First-principles data

PdNi$_2$Se$_2$ (space group C2/m, No. 12), substitutional aluminum on the nickel site (AlNi), on 1 of 16 sublattice sites
functional: r²SCAN
a-axis lattice constant: 11.98 angstrom
unit cell dimension b: 10.52 angstrom
lattice parameter c: 5.690 angstrom
mean distance between the dopant and its 9 nearest neighbours: 2.645 angstrom
relative change in mean atomic volume: 0.992 %

WSi$_2$C$_3$ (space group I$\bar{4}$m2, No. 119), (100) surface plane, 7.8 Å thick film
functional: HSE
remark: doubtful
work function: 5.0 eV